Calculated properties

At the DFT (PBEsol) level, HfTa2C3 [I4/mmm] (remark: doubtful: it includes the strain energy of another functional's geometry) shows a formation energy of -0.8 eV per atom.
At the DFT (PBEsol) level, Hg3Zn3S5Se [#156] (-1% equibiaxial strain in (0001)) shows a volume of 22 Å³ per atom.
According to PET-OMAD-S (machine-learned potential), Ga4TeSeS2 [#42] has a volume of 23 Å³ per atom.
According to DFT (PBE), the aluminum gallium oxide AlGa3O6 [#8] (remark: without LO-TO splitting) has a highest zone-center phonon of 736 cm⁻¹.
At the DFT-LDA level, SnS2 (stannic sulfide) [#205] (remark: doubtful: it includes the strain energy of another functional's geometry) shows an energy relative to the Fd-3m structure of 193.3 meV/atom.
At the GFN1-xTB (tight binding) level, NbWS4 [Cm] shows a volume of 16 Å³ per atom.
According to DFT (PBE), the magnesium manganese selenide MgMnSe2 [#8] (+1% equibiaxial strain in (001)) has a volume of 27 Å³ per atom.
According to DFT (PBEsol), the indium gallium nitride InGaN2 [#166] (8 GPa) has a lattice constant a of 3.099 Å, a lattice constant c of 15.27 Å, a density of 8.336 g/cm³, a mean distance to the nearest neighbour of 2.162 Å, a shortest distance from Ga to its first shell of neighbours of 2.127 Å and a longest distance from Ga to its first shell of neighbours of 2.127 Å.